PtAg3 in Pm-3m, No. 221, +2% strain applied along the [001] axis; DFT (LDA); lowest optical-branch frequency at the BZ center (negative for an imaginary mode): 117.8 1/cm
palladium silicide in Fm-3m, No. 225; r²SCAN+rVV10; lowest optical-branch frequency at the BZ center (negative for an imaginary mode): 184.5 1/cm